Simulation summary

crystal; space group; case; method; remark; result; measured
sodium aluminium diphosphate (NaAlP2O7); No. 14; free holes; r2SCAN + SOC; -; "Seebeck coefficient at 300 K (doping 1e+18 per cm³) 682 μV/K; Seebeck coefficient at 300 K (doping 1e+19 per cm³) 484 μV/K; Seebeck coefficient at 300 K (doping 1e+20 per cm³) 286 μV/K; Seebeck coefficient at 300 K (doping 1e+21 per cm³) 97 μV/K"; -
CdInSbTe; R3m; holes; HSE06 + SOC; -; highest power factor over relaxation time (with a coefficient of at least 100 microvolt per K, 300 K) 3.8 ×10¹⁰ W/(m K² s); -
CuHg2BS4; I-4; -; r2SCAN + SOC; The undoped crystal's own electrons and holes change the coefficient by 10 μV/K or more up to 10¹⁹ per cm³ at 600 K and up to 10²⁰ at 900 K, and the second set's often at heavier doping and lower temperature too. Those values, of which some even have their sign reversed, hang on the gap, and on giving electrons and holes the same relaxation time. r2SCAN usually makes a gap too narrow. HSE06 gives these bands a gap of 1.27 eV; "undoped conductivity over relaxation time (300 K) 0.00033 ×10¹⁸ per Ω m s; undoped conductivity over relaxation time (600 K) 0.074 ×10¹⁸ per Ω m s; undoped conductivity over relaxation time (900 K) 0.58 ×10¹⁸ per Ω m s"; -
NaTlS2; No. 166; at T = 300 K; DFT-r2SCAN; -; "median free path (heat carriers) 4.4 nm; median speed (heat carriers) 1.9 km/s; median lifetime (heat carriers) 2.7 ps"; -
tetragonal spinel zinc orthogermanate; -; CB electrons; r2SCAN + SOC; -; "Seebeck coefficient at 900 K (doping 1e+18 per cm³) -467 μV/K; Seebeck coefficient at 900 K (doping 1e+19 per cm³) -273 μV/K; Seebeck coefficient at 900 K (doping 1e+20 per cm³) -108 μV/K"; -
HgCd2S3; Cc; -; r2SCAN and r2SCAN+rVV10; -; highest polar longitudinal frequency 299 cm-1; -
Cs5Au3H; No. 140; -; DFT-r2SCAN; -; states at Fermi level with spin-orbit coupling 0.45 per eV per atom; -
Ag2Sc2ZrS6; No. 162; free holes; r2SCAN + SOC; The undoped crystal's own electrons and holes change the coefficient by 10 μV/K or more up to 10¹⁸ per cm³ at 900 K, and the second set's often at heavier doping and lower temperature too. Those values hang on the gap, and on giving electrons and holes the same relaxation time. r2SCAN usually makes a gap too narrow. HSE06 gives these bands a gap of 1.69 eV; "Seebeck coefficient at 300 K (doping 1e+18 per cm³) 630 μV/K; Seebeck coefficient at 300 K (doping 1e+19 per cm³) 432 μV/K; Seebeck coefficient at 300 K (doping 1e+20 per cm³) 235 μV/K; Seebeck coefficient at 300 K (doping 1e+21 per cm³) 60 μV/K"; -
PdPt2F9; No. 5; -; r2SCAN and PBEsol+U; -; "electronic permittivity 6.60; ionic permittivity 12.4; refractive index 2.57; birefringence 0.388; reflectance below the gap 0.193; electronic polarisability 25.6 Å³ per formula unit"; -
BaLu2O4; No. 62; -; DFT-r2SCAN; -; "mean phonon frequency (Ba) 119 cm-1; mean phonon frequency (Lu) 135 cm-1; mean phonon frequency (O) 377 cm-1"; -
Mg3Ni5O8; No. 166; at T = 600 K; r2SCAN+U; -; "lattice thermal conductivity within one 100 nm grain (a) 7.2 W/(m K); lattice thermal conductivity within one 100 nm grain (b) 7.2 W/(m K); lattice thermal conductivity within one 100 nm grain (c) 6.0 W/(m K)"; -
beta-lithium metatitanate; -; -; DFT-r2SCAN; -; "rms displacement at 298 K (O, a) 0.072 Å; rms displacement at 298 K (O, b) 0.072 Å; rms displacement at 298 K (O, c) 0.071 Å"; -
Na3Nd2PaTe6; No. 12; -; r2SCAN+rVV10; -; "site moments without 4f moments (Nd) 0.06 μB; site moments without 4f moments (Pa) 1.36 μB"; -
Rb3BAs2; No. 15; free holes; HSE06 + SOC; -; "Seebeck coefficient at 900 K (doping 1e+18 per cm³) 732 μV/K; Seebeck coefficient at 900 K (doping 1e+19 per cm³) 534 μV/K; Seebeck coefficient at 900 K (doping 1e+20 per cm³) 337 μV/K; Seebeck coefficient at 900 K (doping 1e+21 per cm³) 149 μV/K"; -
TmRhIn; No. 189; -; DFT-r2SCAN; -; "percent change of axes for 1 percent of volume (a) 0.17; percent change of axes for 1 percent of volume (c) 0.67"; -
CuSb6O8(SO4)2; P-1; -; r2SCAN+rVV10; -; isochoric specific heat at 298 K 0.410 J/(g K); -
Rb3MnO3; No. 14; at T = 300 K; r2SCAN+U; -; "frequency below which heat is carried in 100 nm grains (50%) 39 cm-1; frequency below which heat is carried in 100 nm grains (90%) 348 cm-1"; -
SrCa4P8; C2/m; -; DFT-r2SCAN; -; "rms displacement at 298 K (Sr, a) 0.104 Å; rms displacement at 298 K (Sr, b) 0.090 Å; rms displacement at 298 K (Sr, c) 0.112 Å; rms displacement at 298 K (Ca, a) 0.096 Å; rms displacement at 298 K (Ca, b) 0.096 Å; rms displacement at 298 K (Ca, c) 0.097 Å"; -
PdAu2Zn2; R-3m; -; DFT-r2SCAN; -; "resistivity at 300 K (a) 7.6 μΩ cm; resistivity at 300 K (c) 15 μΩ cm"; -
cubic pyrochlore scandium digermanate; -; -; DFT-r2SCAN; has imaginary modes; "electronic permittivity 4.40; refractive index 2.10; birefringence 0.000; reflectance below the gap 0.126; electronic polarisability 14.1 Å³ per formula unit; highest polar longitudinal frequency 776 cm-1"; Sc2Ge2O7 (C2/m): refractive index = 1.847
gold monosulfide (AuS); No. 12; -; r2SCAN+rVV10; without LO-TO splitting; highest zone-center phonon 349 cm⁻¹; -
K3(B12H12)I; R-3m; holes; HSE06 + SOC; -; "highest power factor over relaxation time (300 K) 11 ×10¹⁰ W/(m K² s); highest power factor over relaxation time (600 K) 10 ×10¹⁰ W/(m K² s); highest power factor over relaxation time (900 K) 9.3 ×10¹⁰ W/(m K² s)"; -
rhombohedral Ni3Se2; R32; -; DFT-r2SCAN; -; highest phonon energy 35 meV; -
AgBiCr4O14; No. 79; free holes; r2SCAN + SOC; The holes are so heavy that they may hop rather than move in bands, which the calculation assumes; "Seebeck coefficient at 900 K (doping 1e+18 per cm³) 802 μV/K; Seebeck coefficient at 900 K (doping 1e+19 per cm³) 611 μV/K; Seebeck coefficient at 900 K (doping 1e+20 per cm³) 412 μV/K; Seebeck coefficient at 900 K (doping 1e+21 per cm³) 211 μV/K"; -